DFT results

## Al₃Ga₂N₅(0 0 1) slab (space group I4/mmm), 10.3 Å film
DFT-PBEsol results
IP: 4.96 eV

## InSb3Se6 (space group P21/m), (010) surface, 8.2 Å film
optB86b-vdW results
IP: 5.25 eV

## CrO₄Pd(1 1 0) slab (space group I4₁md), 4.5 Å film
r2SCAN+rVV10 results
IP: 7.07 eV

## AuBa₂N(112̄0) slab (space group R3m), 4.0 Å film
BEEF-vdW results
IP: 3.02 eV

## indium tantalate(0 0 1) slab (space group C2/m), 19.9 Å film
hybrid DFT (HSE06) results
IP: 9.29 eV

## VCdI4, sheet
hybrid DFT (HSE06) results
IP: 6.31 eV

## magnesium acetylide(1 0 0) slab (space group P4₂/mnm), 11.8 Å film
hybrid DFT (HSE06) results
IP: 7.08 eV

## tin arsenide (space group R3m), two-dimensional structure, 3 layers
HSEsol+SOC results
remark: doubtful
IP: 4.93 eV

## GeK₂MgS₄(1 0 0) slab (space group I4̄2m), 7.6 Å film
DFT (r2SCAN) results
IP: 6.47 eV

## Hf₂O₆Ti(0 0 1) slab (space group P4₂/mnm), 9.4 Å film
DFT (LDA) results
IP: 5.52 eV

## BaCuAs (space group P213), (001) surface, 9.9 Å film
hybrid DFT (HSE06) results
IP: 3.26 eV

## Ba₂SnTe₃(112̄0) slab (space group P3̄m1), 7.1 Å film
HISS+SOC results
IP: 3.87 eV